Simulation summary

gaseous SiCl(OH)3 (name: chlorotrihydroxysilane) was studied in binary-encounter-Bethe (BEB) theory on G0W0 levels//ωB97X-D3(BJ) (remark: this method missed its lab check), where its maximum total electron-impact ionization cross section equals 11.5 Å².
The reaction Ru(EtCp)2 → C14H17Ru* + H* (dissociative adsorption) on bare Ir(111) surface (1.02 nm² cell) was studied in RPBE//r²SCAN+rVV10 (remark: r2SCAN+rVV10 missed its lab check on barriers; a lower path may exist; other bonds change too; the product has a lower form), where its reverse barrier equals 0.50 eV.
Within LAK on r²SCAN geometries, an O atom (bonded to 4 In; 3.82 Å from the defect) at interstitial H (charge -1; as a hydroxyl; nearest metals In at 2.5 Å, In at 2.7 Å, In at 2.8 Å, In at 2.9 Å and In at 2.9 Å) in In2O3 in the amorphous state (remark: such values missed their lab check; a learned potential made the glass; it may ionize in a larger cell; metals trap two of the electrons, and in HSE06 such forms are almost never as stable as charge +1; includes a lasting rearrangement of the glass) is found to have a ¹⁷O NMR quadrupolar coupling parameter C_Q of 1.15 MHz.
Within HSE, the (W_{Hf}–Lu_{Hf}) defect complex in baddeleyite-type hafnium oxide (charge 0, spin 1/2, about C1 symmetry, nucleus: Lu with 7 O at 2.14 to 2.33 Å, part of the defect, 3.3 Å from the atom with the most spin) (remark: the isotropic part lacks core polarization) is found to have a ¹⁷⁵Lu isotropic hyperfine parameter a of 30.1 MHz and an anisotropic ¹⁷⁵Lu hyperfine constant b (A∥ = a + 2b) of 1.54 MHz.
Within harmonic transition-state theory on optB88-vdW//rev-vdW-DF2, the reaction Ru(EtCp)(dmpd)* → Ru(cyclo[C(CH2CH3)CCHCHCH])(dmpd)* + H* on Ru(10-15) precovered with 5.9 O per nm² (1.69 nm² cell, dmpd: 2,4-dimethylpentadienyl) (remark: the same calculation in rev-vdW-DF2 missed its lab check on clean surfaces' barriers; the layer rearranges into a higher form than its reference, and a lower one may exist; the search may have missed a lower arrangement of the layer; may be too fast, as any rise to the separated fragments isn't counted) is found to have a log10(k_1/s⁻¹), forward step, T = 200 °C of 3.5, a log10(k_1/s⁻¹), forward step, T = 300 °C of 5.2, a log10(k_1/s⁻¹), forward step, T = 400 °C of 6.3 and a log10 of the reactive sticking coefficient at 300 °C, neglecting site blocking by the layer of 0.0.
Phosphorus hopping between interstitial positions in tantalum in Im-3m (under 1 bar each of PH3 and H2, as if the solution stayed dilute and no compound formed) was studied in r²SCAN+rVV10 + harmonic transition-state theory on rescaled r²SCAN geometries and vibrations (remark: not checked against measurements; beyond the dilute limit, so only a formal value), where its log10 permeability in atoms/(m·s) at 100 °C equals 11.2, its log10 permeability in atoms/(m·s) at 400 °C equals 16.7 and its log10 permeability in atoms/(m·s) at 800 °C equals 19.4.
the reaction Rh(Me-amd)(CO)2* + O* → Rh(Me-amd)(CO)* + CO2* on Rh(111) precovered with 10.2 O per nm² (1.57 nm² cell, Me-amd: N,N'-dimethylacetamidinate) was studied in harmonic transition-state theory on RPBE//rev-vdW-DF2 (remark: the barrier may be too high, as the path starts above the reactants' lowest state; the barrier may be too low, as DFT didn't follow the whole path; a lower path may have been missed; DFT didn't follow the whole path; may be too fast, as any rise to the separated fragments isn't counted), where its log10(k_f/s⁻¹) at 200 °C, per site at unit coverages equals 1.3, its log10(k_f/s⁻¹) at 300 °C, per site at unit coverages equals 3.3 and its log10(k_f/s⁻¹) at 400 °C, per site at unit coverages equals 4.8.
The reaction HF(g) → HF(surface, split or whole) on AlN(0001), with NH2 on three in four of the top Al atoms and NH3 on the rest, after adsorbing 4.0 HF per nm² (1.00 nm² cell) was studied in r²SCAN+rVV10 (remark: not checked against measurements; the polar slab has an unscreened field), where its average reaction energy from 2.0 per nm² to this coverage equals -1.73 eV.